## AlB₂N₃ (I4̄m2)
LAK results
atomic volume: 7 Å³/atom

## NbCuNi₆ (Cmmm), at 8 gigapascals
HSE06 results
remark: without LO-TO splitting
top zone-centre optical mode: 291 cm-1